Simulation summary

Q: What does r2SCAN+rVV10 give for Zr(SCN)2S (P1)?
A: The lowest optical vibration is 58 cm⁻¹, the highest vibration at Γ, with the longitudinal shift is 2160 cm⁻¹, the total width of the hyperbolic ranges is 391 cm⁻¹ and the lowest polar vibration is 58 cm⁻¹.